## ScUO4 (I4/mcm)
r2SCAN results
formation energy per atom: -3.67 eV per atom

## BaIn2O4 (Fd-3m)
r2SCAN results
formation energy per atom: -2.10 eV per atom

## BaGdCuSe3 (Cmcm)
PBE results
formation energy per atom: -1.61 eV per atom

## caesium metaphosphate (CsPO3) (Pnma)
r²SCAN+rVV10 results
formation energy per atom: -2.48 eV per atom
measured: CsPO3 (phase not stated): formation enthalpy -296.7 kcal/mol (298 K)

## lithium metavanadate (LiVO3) (P2_1/m), NM calculation
r2SCAN results
formation energy per atom: -2.45 eV per atom

## CuNbS3 (Pnma)
r²SCAN+rVV10 results
formation energy per atom: -0.90 eV per atom

## SnOsSe (Pmn2_1), NM calculation
r2SCAN results
formation energy per atom: -0.09 eV per atom

## Ag2HgSnTe4 (I-42m)
r2SCAN results
formation energy per atom: -0.18 eV per atom

## Mg24Al5 (I-43m)
PBEsol results
formation energy per atom: 0.11 eV per atom

## FrMnF3 (R-3m)
r²SCAN+U results
formation energy per atom: -2.96 eV per atom

## ordered LiI0.5Cl0.5 (P-4m2)
r2SCAN results
formation energy per atom: -1.70 eV per atom

## Sr2NiSeO6 (Fm-3m)
r2SCAN results
formation energy per atom: -1.89 eV per atom